Cs₄Bi₂AsCl₃ in Cm, #8 / DFT-PBEsol (remark: doubtful: the cell and its end members may not have kept one structure) / energy relative to the composition-weighted average of Cs₄As₃Cl₃ and Cs₄Bi₃Cl₃ in their Cm forms: 5.532 meV atom⁻¹